DFT results

Compound & Case & Theory & Remark & Result \\
\hline
amorphous form of Ga$_{2}$O$_{3}$ & Ga atom (neighbours O at 1.85, 1.86 and 1.94 Å; H at 1.49 Å; nearest metal Ga at 2.91 Å; 1.49 Å from the defect) at interstitial H (charge -1; as H on metal; nearest metals Ga at 1.5 Å, Ga at 2.5 Å, Ga at 2.8 Å, Ga at 3.2 Å and Ga at 3.4 Å) & r2SCAN ΔSCF & not checked against measurements; a learned potential made the glass; usually not the lowest form at this charge; without the cell's charged background, about 0.2 eV higher per unit of positive charge & gallium 2p core-level binding energy minus its mean value in the film without defects -0.45 eV \\
single Mn atom on unsupported pristine trigonal-prismatic (1H) monolayer WSe$_{2}$ at 4% equibiaxial tensile strain & adatom binding site, substrate supercell of 81 atoms & HSE06+rVV10 on r2SCAN+rVV10 geometries & the spin state depends on the k-mesh & E$_{HOMO}$ vs. vacuum level on the side with the atom -4.32 eV; LUMO level, with the atom-side vacuum level as zero -4.04 eV \\
zircon-type ZrSiO$_{4}$ & boron substitutional on oxygen (B$_\text{O}$) & DD-RSH-CAM & a charge may not be stable & E$_{ZPL}$ (hole capture, initial charge +2) 4.78 eV; relaxation energy E$_{rel}$ (hole capture, initial charge +2) 2.04 eV; average phonon energy for hole capture in charge state +2 83 meV; lower limit of the Huang-Rhys parameter for hole capture at q = +2 24.7; classical hole capture barrier (q = +2) 0.92 eV; emission peak energy for radiative hole capture in charge state +2 2.74 eV \\
cubic In$_{2}$O$_{3}$ & pair made of a tin substitutional on indium and a native oxygen interstitial (Sn$_\text{In}$–O$_\text{i}$), most favourable atomic arrangement for each defect charge & DFT-HSE06 & the pair may not be bound; the supercell may bias an open shell's anisotropy; not checked against measurements & lowest principal value of the elastic dipole tensor for q = +2, E$_{F}$ = E$_{VBM}$ (positive = expansive) 5.9 eV; median eigenvalue of P$_{ij}$ for q = +2 and E$_{F}$ = E$_{v}$ (positive = lattice expansion) 9.3 eV; largest principal value of the elastic dipole tensor in charge state +2 with the Fermi level at the VBM (positive for lattice expansion) 15.8 eV \\
CH2OH adsorbed on Rh(111) precovered with 1.3 acac per nm² & 1.57 nm² cell, acac: acetylacetonate & RPBE//rev-vdW-DF2 & the same calculation in rev-vdW-DF2 missed its lab check on clean surfaces & formation energy referenced to gas-phase CH$_{4}$, H$_{2}$O and H$_{2}$ 1.77 eV \\
a shorted capacitor of polar (Pca21) Hf0.5Zr0.5O2 (001) between W(110) electrodes & 8 cation planes thick, ordered alloy, bcc W strained to fit the film, abrupt single-domain model, polarization counted from cubic fluorite, with Ti in place of the metal of the electrode's first plane at its top interface, polarized away from the top interface & RPBE on r2SCAN+rVV10 geometries & not checked against measurements & out-of-plane electric field in the film (negative when opposite to the polarization) 4.7 MV/cm \\
α-cristobalite SiO2(101) with 4.9 single silanols per nm² & band of the antisymmetric deformation of CH3 bonded to N (mixed with the umbrella of CH3 bonded to N; 12 modes per cell) at the reacting site after the step B-O-H* + Hf(NMe2)4 → B-O-Hf(NMe2)3* + HNMe2 (earlier: BCl3 binds at O-H and loses Cl as HCl, then H2O replaces the grafted group's Cl with OH, releasing HCl (twice)), 1.6 nm² cell & r2SCAN+rVV10 & such values missed their lab check in r2SCAN+rVV10; the product may have lower forms & intensity-weighted band center in the harmonic approximation 1482 cm^-1; harmonic frequency ω of the deuterated analog (D for H) 1064 cm^-1 \\
bilayer of GaSe-type GaInS2 (S-In-Ga-S from the bottom) on GaSe-type GaInS2 (S-Ga-In-S from the bottom) in AbbA CbbC stacking & stacking listed bottom to top, anions in uppercase & HSE06 on r2SCAN+rVV10 geometries & not checked against measurements & calculated bandgap 2.48 eV \\
aqueous cleavage of the Si-H bond of Si-H at a corner of a ten-atom cage cut from silicon and capped with H, as on a (111) face (a cluster model of silicon) by HF2⁻ with NH4⁺ & explicit solvation by 3 extra waters, 1 molar etchant in preassociated form, direct channel, not via an adduct & LC-ωPBE-D3(BJ)/SMD//B3LYP-D4 & this method missed its lab check & complexation free energy at 25 °C (reactant complex minus separated reactants) 24.3 kJ mol⁻¹; free energy change at 25 °C from the separate reactants to the transition state for Si-F bond making, Si-H bond breaking and H transfer 136.1 kJ mol⁻¹; relative free energy of the product complex (PC) at 25 °C, with the sum of the isolated reactants set to zero -3.0 kJ mol⁻¹ \\
RuCl₂(CO)₃* dissociation to RuCl(CO)₃* + Cl* on CH₃/Ru(0001) with 3.9 CH₃ species/nm² & 1.02 nm² surface supercell & harmonic transition-state theory on r2SCAN+rVV10//rev-vdW-DF2 & the same calculation in rev-vdW-DF2 missed its lab check on clean surfaces' barriers; may be too fast, as any rise to the separated fragments isn't counted & log10 of the reactive sticking probability at 300 °C, assuming no blocking by the layer 0.0 \\
reaction Mo(C6H6)2* → Mo(cyclo[CCHCHCHCHCH])(C6H6)* + H* on Mo(321) precovered with 10.8 O per nm² & lateral cell area: 1.67 nm² & r2SCAN+rVV10//rev-vdW-DF2 & the same calculation in rev-vdW-DF2 missed its lab check on clean surfaces' barriers; includes a transfer of charge that depends on the cell, and is probably overstated; an adsorbed state may be short-lived; it may split as it lands & forward activation barrier from the adsorbed reactant 0.72 eV \\
bare θ-TaN(0001), ending in Ta & recoil ejection of N from the surface, momentum imparted along the outward normal to N lying 1.47 Å below the uppermost atom and held to the surface by 6 N-Ta bonds, 0.89 nm² surface cell at 0 K & r2SCAN molecular dynamics & not checked against measurements; r2SCAN probably overstates the slab's magnetism; it probably has to squeeze past another atom; from the kinematics of one elastic head-on hit from behind, so not a sputtering threshold & lowest helium ion kinetic energy that can impart the threshold recoil 15.7 eV; lowest neon ion kinetic energy that can impart the threshold recoil 11.2 eV; lowest argon ion kinetic energy that can impart the threshold recoil 14.1 eV; lowest krypton ion kinetic energy that can impart the threshold recoil 22.1 eV; lowest xenon ion kinetic energy that can impart the threshold recoil 31.1 eV; threshold incident electron energy E$_{th}$ for knock-on ejection 65.1 keV \\